Computed values

## HfO2 (Pca21), Ti on Hf's site next to interstitial H
HSE06 results
remark: some electrons of Ti_Hf–H_i(-6) may be the host's own; Ti_Hf–H_i(-6) may not be converged; shallow levels aren't counted
lowest stable charge state q_min: -6 e